Calculated properties

[r2SCAN] Cu₂GaAl₃ (P4̄m2, tetragonal), (100) face, top layer a half-occupied layer of CuGaAl, then CuAl₂: surface energy = 1.46 J/m²